Formula	Space group	System	Functional	Result
ZrTa4C5	C2/m, #12	neutral vacancy on the carbon sublattice (V_{C}) (next to 5 Ta and 1 Zr), 30-atom cell, from the pure elements	r2SCAN	formation energy 0.9 eV
Mg3TeO6	R-3	-	HSE06@PBE	computed band gap 4.9 eV
GeSb2Te4	R3m	-	r2SCAN+rVV10	computed band gap 0.3 eV
Cd2HgSeTe2	Imm2, #44	-	rSCAN	computed band gap 0.4 eV
Ti3Ta2NbC6	P2/m, #10	-	r2SCAN	formation energy -0.9 eV per atom
HfTiCo2Sb2	R3m	-	HSE06	computed smallest direct gap 1.693 eV
(110) TiCo2Al surface	P4/mmm, #123	4.1 Å film	LDA	computed band gap 0.0 eV
Mg4Se3Te	Cm, #8	-	SevenNet-l3i5+D3(BJ) (machine-learned potential)	formation energy -1.1 eV per atom